The reaction Al(NH2)2* + F* + NH3(g) → Al(NH2)3* + HF(g) at a top Al atom (originally bonded to 3 F and 3 O) on fluorinated α-Al2O3(0001) with 10.2 F/nm² (reconstructed surface, 1.37 nm² cell) was studied in r2SCAN+rVV10 (remark: not checked against measurements; the surface has many rebuilt forms, and lower ones may exist), where its ligand uptake energy (negative = exothermic) equals 0.92 eV.
Within PBEsol ΔSCF on r2SCAN geometries, the H_i–Al_Si center in 4H-SiC (4H polytype, charge 0, on the Si site with 4 C at 1.88 to 1.89 Å, atom: C with 3 Si at 1.85 to 1.87 Å and 1 Al at 1.90 Å, 1.9 Å from the defect) (remark: such values missed their lab check) is found to have a carbon 1s core-electron binding energy minus its value at the same site in the defect-free lattice of -0.48 eV and a C 1s BE shift referenced to the mean over C sites in the pristine host of -0.51 eV.
the saddle point for N migration into the Si-terminated (011) surface of IrSi (axes b < a < c, the most weakly bound atom of an adsorbed layer of 5.1 N atoms/nm² (4 per cell), with the others left on the surface, between its most stable site up to 2.15 Å deep and that 2.15 to 4.3 Å deep) was studied in rev-vdW-DF2 (remark: the layer reconstructs the surface, and other reconstructions may be lower; a whole plane shifted sideways, so it may depend on the slab's size), where its lower of the two N vibrational frequencies perpendicular to the path (host atoms fixed) equals 475 1/cm and its upper transverse-mode frequency of nitrogen in the rigid-lattice approximation equals 601 1/cm.
Within HSE06 on r2SCAN geometries, BAs (F-43m) with Te on 1.56% of the As sites (5.7×10²⁰ cm⁻³) (periodic array of neutral dopants, at the undoped r2SCAN lattice, no spin-orbit coupling) (remark: not checked against measurements) is found to have a v_doped/v_undoped (band velocity at the Fermi surface, supercell folding corrected) of 1, a Fermi-surface spectral weight of the unfolded band of 96 %, a projection of the band onto Te atoms at the Fermi surface of 4.6 % and a projected weight of the undoped band on the atom to be replaced, at the Fermi surface of 0.9 %.
Within ωB97M-V/SMD//B3LYP-D4, the third transition state in the aqueous cleavage of the Si-C bond of SiF3-CH2CH2SiH3 (a cluster model of SiC or SiCO) by HF2⁻ (3 further explicit waters, etchant at 1 mol/L, associative path; at this point: Si-C breaks and H transfer) is found to have a WBI(Si–C_leaving) of 0.38, an IAO atomic charge at the Si centre of 1.96 e and a leaving C atom charge (IAO) of -0.73 e.
Within PBEsol on HSE06 geometries, Cd on Ga's site next to Mg on Ga's site in wurtzite GaN in P63mc (charge 0, spin 1, about Cs symmetry, nucleus: Mg with 4 N at 2.02 to 2.06 Å, part of the defect, 2.06 Å from the atom with the most spin) is found to have an e²qQ/h for ²⁵Mg of 6.16 MHz and a Voronoi spin population of the atom of 0.005 electrons.
The band of the Ga-O stretch of OH bonded to Ga (one mode per cell) at the reacting site after the step O-AlCl2* + H2O → O-AlCl(OH)* + HCl (earlier: AlCl3 monomer binds at O-H and loses Cl as HCl) on OH-terminated amorphous InGaZnO4 (6.9 OH nm⁻²) (1.2 nm² supercell) was studied in rev-vdW-DF2 (remark: such values missed their lab check in r2SCAN+rVV10; one small patch, and a learned potential made the glass; the product may have lower forms), where its wave number (harmonic) equals 575 1/cm.
Within ωB97M-V/SMD//B3LYP-D4, the Ti-O bond-breaking reaction in wet etching of Ti silicate by aqueous HF (cluster model Ti(OH)3-OSi(OH)3) (3 added explicit waters, c(etchant) = 1 mol/L, via initial addition of the new group to the metal) (remark: this method missed its lab check; includes the metal's uptake of water; the metal may hold too few waters; forms with a further bridge, which can be much lower, were left out) is found to have a Gibbs free energy change from the separated reactants to the product complex at 25 °C of -12.9 kJ/mol.